diffusion of the pair of substitutional Cl and a vacancy on Cu sites along the Σ5 (310)[001] symmetric tilt grain boundary in θ-CuAl2 | PBEsol (remark: not checked against measurements; the defect's lowest form includes an antisite, and might come apart) | ΔE_seg (reference: same defect in bulk CuAl₂, negative = segregation favored) -1.02 eV